We ran r2SCAN on NaInW2O8 (P2/c) and found that its electronic permittivity by r2SCAN is 4.02.

When SrMg3O4 (Pm-3m) is calculated with r2SCAN, the bulk modulus is 132 GPa.